Simulation summary

| Crystal | Functional | Remark | Result |
|---|---|---|---|
| gas-phase reaction TiCl3(OMe) → TiCl3 + OMe | PBE0-D3(BJ) | not checked against measurements | bond dissociation energy at 298 K (as an enthalpy) 373.1 kJ/mol; reaction entropy change at 298 K, 1 bar 164 J/(mol K) |
| gas-phase reaction AlMe2(NEtMe) → AlMe2 + NEtMe | r²SCAN-D4//PBE0-D3(BJ) | not checked against measurements | bond dissociation energy at 298 K (as an enthalpy) 365.4 kJ/mol |
| gas-phase reaction TaCl4(NEtMe) → TaCl4 + NEtMe | ωB97M(2)//PBE0-D3(BJ) | not checked against measurements | bond dissociation energy at 298 K (as an enthalpy) 322.4 kJ/mol |
| gas-phase reaction Ti(OtBu)4 → Ti(OtBu)3 + OtBu | ωB97M-V//PBE0-D3(BJ) | not checked against measurements | bond dissociation energy at 298 K (as an enthalpy) 399.0 kJ/mol; G(products) − G(reactants) at 298 K and 1 bar 328 kJ/mol; G(products) − G(reactants) at 500 K and 1 bar 278 kJ/mol; G(products) − G(reactants) at 700 K and 1 bar 227 kJ/mol |
| gas-phase reaction InCl2(OCH2CF3) → InCl2 + OCH2CF3 | r²SCAN-D4//PBE0-D3(BJ) | not checked against measurements | bond dissociation energy at 298 K (as an enthalpy) 282.5 kJ/mol |
| gas-phase reaction ZnHMe → ZnH + Me | PBE0-D3(BJ) | the same calculation in ωB97M-V missed its lab check | bond dissociation energy at 298 K (as an enthalpy) 298.5 kJ/mol; reaction entropy change at 298 K, 1 bar 146 J/(mol K) |
| gas-phase reaction SiH2(PMe3) → SiH2 + PMe3 | r²SCAN-D4//PBE0-D3(BJ) | not checked against measurements | bond dissociation energy at 298 K (as an enthalpy) 189.8 kJ/mol |
| gas-phase reaction MgCp(OEt) → MgCp + OEt | CCSD(T)//PBE0-D3(BJ) | not checked against measurements | bond dissociation energy at 298 K (as an enthalpy) 403.3 kJ/mol |
| gas-phase reaction InPh3 → InPh2 + Ph | PBE0-D3(BJ) | not checked against measurements | bond dissociation energy at 298 K (as an enthalpy) 302.0 kJ/mol; reaction entropy change at 298 K, 1 bar 201 J/(mol K) |
| gas-phase reaction Ta(NEt)(OtBu)3 → Ta(NEt)(OtBu)2 + OtBu | PBE0-D3(BJ) | not checked against measurements | bond dissociation energy at 298 K (as an enthalpy) 473.7 kJ/mol; reaction entropy change at 298 K, 1 bar 217 J/(mol K) |
| gas-phase reaction MoF(OH)4 → MoF(OH)3 + OH | ωB97M(2)//PBE0-D3(BJ) | not checked against measurements | bond dissociation energy at 298 K (as an enthalpy) 348.8 kJ/mol |
| gas-phase reaction SiH3(SiCl3) → SiH3 + SiCl3 | ωB97M(2)//PBE0-D3(BJ) | - | bond dissociation energy at 298 K (as an enthalpy) 326.7 kJ/mol |